Computed values

1. cadmium telluride (CdTe), Sb_Cd, net spin 1 μB at charge +2 and 0 μB at charge +1: HISS (remark: such values missed their lab check) emission FWHM at 0 K for electron capture in charge state +2 0.15 eV
2. aluminum nitride (AlN), Sb_N, net spin 3 μB at charge +3 and 2 μB at charge +2: DD-r²SCAN (remark: the spin is unsure; such values missed their lab check) emission FWHM at 0 K for electron capture in charge state +3 0.51 eV, photoluminescence linewidth at 0 K for recombination of a valence-band hole with the defect in charge state +2 0.48 eV
3. monoclinic gallium oxide, Ir_Ga, on the Ga site with 6 O neighbours at a mean 2.00 Å, net spin 2 μB at charge +2 and 1 μB at charge +1: DFT-r2SCAN (remark: such values missed their lab check) emission FWHM at 0 K for electron capture in charge state +2 0.48 eV
4. monoclinic hafnium oxide, (N_O + N_O) complex, on the O site with 3 Hf neighbours at a mean 2.08 Å and the O site with 3 Hf neighbours at a mean 2.08 Å, net spin 1 μB at charge +1 and 0 μB at charge 0: DFT-HSE06 (remark: it has rearranged away from the named sites; one charge is never the lowest (negative U); the host also self-traps holes; such values missed their lab check) photoluminescence linewidth at 0 K for recombination of a valence-band hole with the defect in charge state 0 0.54 eV
5. C (space group Fd-3m), vacancy of C next to a vacancy of C, net spin 1 μB at charge -1 and 0 μB at charge -2: HISS (remark: the spin is unsure; may be a broken-symmetry spin state; such values missed their lab check) emission FWHM at 0 K for electron capture in charge state -1 0.21 eV, photoluminescence linewidth at 0 K for recombination of a valence-band hole with the defect in charge state -2 0.23 eV
6. ZrSiO4 (space group I41/amd), P on Si's site, net spin 1 μB at charge -2 and 0 μB at charge -3, in a metastable form at charge -3: DFT-HSE06 (remark: one charge is never the lowest (negative U); such values missed their lab check) photoluminescence linewidth at 0 K for recombination of a valence-band hole with the defect in charge state -3 0.56 eV
7. monoclinic ZrO2 (space group P21/c), Pt on Zr's site, net spin 1 μB at charge -1 and 0 μB at charge -2, in a metastable form at charge -1: HISS (remark: one charge is never the lowest (negative U); the host also self-traps holes; such values missed their lab check) photoluminescence linewidth at 0 K for recombination of a valence-band hole with the defect in charge state -2 0.49 eV
8. aluminum arsenide (AlAs), Ti_Al, net spin 0 μB at charge +1 and 1 μB at charge 0: HISS (remark: such values missed their lab check) emission FWHM at 0 K for electron capture in charge state +1 0.19 eV, photoluminescence linewidth at 0 K for recombination of a valence-band hole with the defect in charge state 0 0.18 eV
9. 3C-silicon carbide, Si_C, net spin 1 μB at charge +1 and 0 μB at charge 0: DD-r²SCAN (remark: such values missed their lab check) emission FWHM at 0 K for electron capture in charge state +1 0.43 eV
10. anatase (titanium dioxide), Cr_Ti, net spin 1 μB at charge +3 and 2 μB at charge +2: HISS (remark: the same atoms are lower as another defect; the spin is unsure; such values missed their lab check) emission FWHM at 0 K for electron capture in charge state +3 0.58 eV
11. hexagonal lanthanum oxide (space group #164), Hf_La, net spin 1 μB at charge 0 and 0 μB at charge -1, in a metastable form at charge 0: DFT-HSE06 (remark: one charge is never the lowest (negative U); the host also self-traps holes; such values missed their lab check) photoluminescence linewidth at 0 K for recombination of a valence-band hole with the defect in charge state -1 0.44 eV
12. bixbyite indium oxide, Co_In, on the In site with 6 O neighbours at a mean 2.18 Å, net spin 1 μB at charge +1 and 2 μB at charge 0, in a metastable form at charge 0: DD-r²SCAN (remark: a lower electronic state was found; the host also self-traps holes; such values missed their lab check) photoluminescence linewidth at 0 K for recombination of a valence-band hole with the defect in charge state 0 0.42 eV